DFT results

compound; system; theory; remark; Cu 2p3/2 BE (vs. EF, one-point calibration to experiment) [eV]; Cu 2p3/2 BE shift from the substrate signal [eV]
bare Cu(111) surface; "surface Cu atom (bonded to H and 9 Cu, and to Ge of the adsorbate; 0.1 Å above the adsorbate-free surface's top heavy atom; one of 2 alike) beside the adsorbed product of the step GeH4 → GeH3* + H*, adsorbed at a surface density of 1.14 × 10¹⁴ per cm²"; PBEsol ΔSCF on r²SCAN+rVV10 geometries; "its lab check passed, but had no case like this; the product may have lower forms"; 932.85; 0.04